According to PBEsol on HSE06 geometries, a Si dangling bond (backed by three C) (charge -1; 0.5 Å into the 4H-SiC from the interface at the Si face (0001) of 4H-SiC; nearest its centre are Si at 0.0 Å, C at 2.0 Å and C at 2.0 Å) in a stack of atomistic model 2 of SiO2 on the basal planes of 4H-SiC (remark: atoms' shifts narrowly missed their lab check; one small model of the interface) has a defect-induced O 1s XPS binding energy shift in the initial-state approximation, averaged over 2 atoms located 3.2 Å from the center of the defect of -0.49 eV, a defect-induced Si 2p XPS binding energy shift in the initial-state approximation, averaged over 2 atoms located 3.2 Å from the center of the defect of -0.54 eV, an initial-state shift in the 2p binding energy of one silicon atom caused by the defect centered 3.3 Å away of -0.59 eV, an initial-state O 1s core-level shift (CLS) in binding energy due to the defect for a single atom at 3.3 Å from its centre (lower in value of 2 inequivalent sites there) of -0.53 eV and a change in O 1s binding energy on introducing the defect (initial-state model, single atom, higher in value of 2 kinds of site 3.3 Å from the defect centre) of -0.44 eV.

At the PBEsol on HSE06 geometries level, a Ga vacancy with added 2 H (charge -1; 2.0 Å into the amorphous InGaZnO4 from the interface; nearest its centre are H at 1.0 Å, H at 1.1 Å and O at 1.6 Å) in a stack of amorphous Al2O3 on amorphous InGaZnO4 (remark: atoms' shifts narrowly missed their lab check; one small model of the interface; includes a wider rearrangement of the stack; a lower structure may be missing) shows an initial-state shift in the 1s binding energy of one oxygen atom caused by the defect centered 1.6 Å away of 0.42 eV, an initial-state shift in the 1s binding energy of one oxygen atom caused by the defect centered 1.8 Å away of 0.32 eV, an initial-state shift in the 1s binding energy of one oxygen atom caused by the defect centered 2.0 Å away of -0.83 eV, an initial-state shift in the 1s binding energy of one oxygen atom caused by the defect centered 2.2 Å away of -0.76 eV, an initial-state shift in the 2p binding energy of one gallium atom caused by the defect centered 2.5 Å away of -0.39 eV and an initial-state shift in the 2p binding energy of one zinc atom caused by the defect centered 2.7 Å away of 0.00 eV.

At the PBEsol on HSE06 geometries level, interstitial H (charge +1; 5.4 Å into the amorphous SiO2 from the interface; nearest its centre are H at 0.0 Å, O at 1.0 Å and O at 2.1 Å) in a stack of SiO2/Si(001) (model 2) (remark: atoms' shifts narrowly missed their lab check; one small model of the interface) shows an initial-state shift in the 1s binding energy of one oxygen atom caused by the defect centered 1.0 Å away of 3.64 eV, an initial-state shift in the 1s binding energy of one oxygen atom caused by the defect centered 2.1 Å away of 1.23 eV, an initial-state shift in the 2p binding energy of one silicon atom caused by the defect centered 2.3 Å away of 1.61 eV, an initial-state shift in the 2p binding energy of one silicon atom caused by the defect centered 2.4 Å away of 1.64 eV, an initial-state shift in the 1s binding energy of one oxygen atom caused by the defect centered 2.7 Å away of 1.23 eV and an initial-state O 1s core-level shift (CLS) in binding energy due to the defect for a single atom at 2.8 Å from its centre (lower in value of 2 inequivalent sites there) of 0.79 eV.

According to PBEsol on HSE06 geometries, an O vacancy with added 2 F (charge 0; 1.2 Å into the amorphous Al2O3 from the interface at the N face (000-1) of Al0.25Ga0.75N; nearest its centre are F at 1.0 Å, F at 1.2 Å and Al at 1.7 Å) in a stack of Al2O3 on Al0.25Ga0.75N(0001) (remark: atoms' shifts narrowly missed their lab check; one small model of the interface; the glass has partly ordered) has an initial-state shift in the 1s binding energy of one oxygen atom caused by the defect centered 3.3 Å away of 0.00 eV, an initial-state Al 2p core-level shift (CLS) in binding energy due to the defect for a single atom at 3.3 Å from its centre (lower in value of 2 inequivalent sites there) of 0.06 eV, a change in Al 2p binding energy on introducing the defect (initial-state model, single atom, higher in value of 2 kinds of site 3.3 Å from the defect centre) of 0.27 eV, an initial-state shift in the 1s binding energy of one oxygen atom caused by the defect centered 3.4 Å away of -0.34 eV, an initial-state shift in the 1s binding energy of one oxygen atom caused by the defect centered 3.6 Å away of 0.13 eV and an initial-state shift in the 2p binding energy of one aluminum atom caused by the defect centered 3.7 Å away of 0.15 eV.